Computed values

r2SCAN with HSE06's shift predicts that amorphous Ga49Al29In22 oxide (remark: a learned potential made the glass) has a n at 633 nm of 1.881.

r2SCAN with HSE06's shift gives melt-quenched amorphous Si26.1B4.9Al3.8O65.2 (remark: a learned potential made the glass) a calculated E_Tauc of 7.48 eV and a n at 633 nm of 1.480.